{"compound": "ferroelectric orthorhombic HfO2 (100) contacted by body-centered cubic W (110), fit 2", "method": "r2SCAN+rVV10 with HSE06 band edges", "remark": "this method failed a lab check: a barrier's change between two metals on one substrate", "barrier height Φ_Bn [eV]": 1.91, "barrier height Φ_Bp [eV]": 4.13}
{"compound": "Fm-3m LaTe(100) on P63/mmc Mg(0001)", "method": "r2SCAN+rVV10", "work of interfacial separation [J/m2]": 0.803, "shortest film–substrate distance [Å]": 2.99, "V_CPD [eV]": -1.10}